{"formula": "cubic NbIrSi", "sg": "F-43m, #216", "xc": "LDA", "theoretical electronic band gap [eV]": 0.35}
{"formula": "tetragonal ordered MgSn0.5Si0.5N2", "sg": "I-42m, #121", "xc": "HSE06", "theoretical electronic band gap [eV]": 2.75}
{"formula": "Ta2SnO6", "sg": "C2/c", "case": "+1% uniaxial strain along [010]", "xc": "HSE06", "theoretical electronic band gap [eV]": 3.14}
{"formula": "hexagonal La3NiGa5", "sg": "P-62m, #189", "xc": "PBEsol+DMFT", "theoretical electronic band gap [eV]": 0.00}
{"formula": "trigonal Na2IrF6", "sg": "P-31m, #162", "case": "15 GPa", "xc": "r²SCAN", "remark": "doubtful: the run may have ended in a false, metastable or unconverged electronic or spin state", "theoretical electronic band gap [eV]": 0.00}
{"formula": "tetragonal Ba2PdF6", "sg": "I4/mmm, #139", "xc": "mBEEF", "remark": "doubtful: a missing or small moment may come from starting with too little spin, or none", "theoretical electronic band gap [eV]": 0.00}
{"formula": "cubic SeF6", "sg": "Im-3m, #229", "case": "6 GPa", "xc": "GW (G0W0@PBE)", "theoretical electronic band gap [eV]": 9.24}
{"formula": "trigonal Pt2Al3", "sg": "P-3m1, #164", "xc": "vdW-DF3-opt1", "theoretical electronic band gap [eV]": 0.00}
{"formula": "orthorhombic ordered Zn0.5Mg0.5Se", "sg": "Pmc21, #26", "xc": "LDA", "theoretical electronic band gap [eV]": 1.84}
{"formula": "rhombohedral TaSeS", "sg": "R-3m, #166", "xc": "r2SCAN+D3(BJ)", "theoretical electronic band gap [eV]": 0.00, "lab value": "TaSeS (1T, P-3m1): band gap = 0 eV (a metal, no gap)"}
{"formula": "Ca6HfS8", "sg": "Fm-3m", "case": "-3% uniaxial strain along [111]", "xc": "HSE06", "theoretical electronic band gap [eV]": 3.13}
{"formula": "Y2Cr2C3", "sg": "C2/m", "xc": "HSE06", "theoretical electronic band gap [eV]": 0.00}